Computed values

Crystal  Space group  Case  Theory  Remark  Result
tetragonal aluminum thiophosphate  I4̄, tetragonal  (001) plane strained biaxially by +1.5%  r²SCAN  without LO-TO splitting  maximum zone-center phonon frequency (no LO-TO splitting) 545 1/cm
rhombohedral intermetallic Pt₃Ag₅  R3̄m, rhombohedral  -  OFR2  -  ΔEf -0.04 eV per atom
tetragonal calcium rhodium nickel silicide CaRhNiSi₂  I4̄m2, tetragonal  +1.2% strain applied along the [110] axis  PBEsol  -  mean density of states in a window of roughly ±0.2 eV centred on EF 0.572 states/eV per atom; strain energy 0.976 meV atom⁻¹; uniaxial normal stress (compression negative) 1.627 GPa
orthorhombic rubidium zinc oxide Rb₂ZnO₂  Ibam, orthorhombic  -  PBEsol  -  Voigt–Reuss–Hill shear modulus 10.98 GPa; VRH Young's modulus 30.25 GPa; νH 0.378; longitudinal acoustic velocity (polycrystalline average) 3.405 km s⁻¹; transverse sound velocity vt of the polycrystalline aggregate 1.510 km s⁻¹
triclinic Zn₄Al₃GaAs₄O₄  P1, triclinic  -  r²SCAN  -  calculated density 4.892 g cm⁻³; mean nearest-neighbor separation 2.036 Å; a-axis length 5.969 Å; lattice parameter b 6.187 Å; unit-cell parameter c 7.132 Å; mean distance between the zinc site and the 3 closest atoms 2.101 Å
tetragonal silver zinc gallium selenide AgZn₂GaSe₄  I4̄2m, tetragonal  +2.4% uniaxial deformation along [110], cell otherwise fixed  HSE06  -  mean nearest-neighbor separation 2.476 Å; minimum distance from Zn to its nearest neighbors 2.495 Å; maximum first-shell bond length around zinc 2.513 Å
Mg4TaNbN6  Cm  +0.8% biaxial strain in the (100) plane  HSE06  -  computed energy gap 3.85 eV
YCrF6  R-3  -1.5% biaxial strain in the (0001) plane  PET-OMat-S (machine-learned potential)  -  strain energy 0.647 meV atom⁻¹; mean in-plane stress (negative in compression) -0.191 GPa